DFT results

DFT (r2SCAN) run on Au6CuAl2 (C2/m, monoclinic), +2.4% equibiaxial strain in (001) finished: mean atomic volume = 16.7 Å³/atom